Computed values

* layered LiRhO2, ε_[11-20] = +1.6%, uniaxial: PBEsol bulk modulus 127 GPa